Simulation summary

An ordered monolayer of the thiol C18H38S (R-SH → RS* + ½ H2, R = octadecyl) on bare Cu(100) substrate (4.51 molecules per nm², 2 per cell) was studied in BEEF-vdW on rev-vdW-DF2 geometries (remark: not checked against measurements; without the metal adatoms that real thiolates bind), where its per-molecule reaction energy ΔE_r (from the uncoated surface and gaseous reactant, ΔE_r < 0 favorable) equals -2.26 eV.